When bulk ZnTe (F-43m) in which Sb substitutes for 6.25% of the Te (N_Sb = 1.1×10²¹ cm⁻³) (periodic array of neutral dopants, at the undoped r2SCAN+rVV10 lattice) is calculated with r2SCAN meta-GGA (remark: not checked against measurements), the change in the Fermi level's distance below the VBM on including SOC (rigid bands of the undoped host holding as many holes) is 0.173 eV.
When Mg-doped GaSb (F-43m, 5.5×10²⁰ cm⁻³, 3.12% of Ga sites substituted) (periodic array of neutral dopants, at the undoped r2SCAN+rVV10 lattice) is calculated with r2SCAN meta-GGA (remark: not checked against measurements), the change in the Fermi level's distance below the VBM on including SOC (rigid bands of the undoped host holding as many holes) is 0.173 eV.
We ran r2SCAN meta-GGA on Cd-doped AlAs (F-43m, 6.8×10²⁰ cm⁻³, 3.12% of Al sites substituted) (periodic array of neutral dopants, at the undoped r2SCAN lattice) (remark: not checked against measurements) and found that its change in the Fermi level's distance below the VBM on including SOC (rigid bands of the undoped host holding as many holes) is 0.077 eV.
We ran r2SCAN meta-GGA on Zn2SnO4 (P4122) doped with 1.5×10^21 cm^-3 Mo on Zn sites (6.25% substitution) (periodic array of neutral dopants, site beside 6 O, at the undoped r2SCAN lattice) (remark: not checked against measurements) and found that its spin-orbit correction to the Fermi energy measured from the conduction band minimum of the undoped host with rigid bands at the same electron density is 0.000 eV.
We ran r2SCAN meta-GGA on heavily titanium-doped ZnO (P63mc, 6.25% of the zinc replaced, 2.6×10²¹ dopant atoms/cm³) (periodic array of neutral dopants, at the undoped r2SCAN lattice, site symmetry m) (remark: not checked against measurements; another form is close in energy, and other methods may prefer it) and found that its spin-orbit correction to the Fermi energy measured from the conduction band minimum of the undoped host with rigid bands at the same electron density is 0.000 eV.
When Si-doped GaP (F-43m, 7.7×10²⁰ cm⁻³, 3.12% of P sites substituted) (periodic array of neutral dopants, at the undoped r2SCAN lattice) is calculated with r2SCAN meta-GGA (remark: not checked against measurements), the change in the Fermi level's distance below the VBM on including SOC (rigid bands of the undoped host holding as many holes) is 0.026 eV.
When bulk GaP (F-43m) in which Be substitutes for 6.25% of the Ga (N_Be = 1.5×10²¹ cm⁻³) (periodic array of neutral dopants, at the undoped r2SCAN lattice) is calculated with r2SCAN meta-GGA (remark: not checked against measurements), the change in the Fermi level's distance below the VBM on including SOC (rigid bands of the undoped host holding as many holes) is 0.027 eV.
When Zn2SnO4 (P4122) doped with 1.5×10^21 cm^-3 In on Zn sites (6.25% substitution) (periodic array of neutral dopants, site beside 6 O, at the undoped r2SCAN lattice, site symmetry 2) is calculated with r2SCAN meta-GGA (remark: not checked against measurements; another form is close in energy, and other methods may prefer it), the spin-orbit correction to the Fermi energy measured from the conduction band minimum of the undoped host with rigid bands at the same electron density is 0.000 eV.
We ran r2SCAN meta-GGA on bulk BAs (F-43m) in which Si substitutes for 3.12% of the B (N_Si = 1.1×10²¹ cm⁻³) (periodic array of neutral dopants, at the undoped r2SCAN lattice) (remark: not checked against measurements) and found that its spin-orbit correction to the Fermi energy measured from the conduction band minimum of the undoped host with rigid bands at the same electron density is 0.000 eV.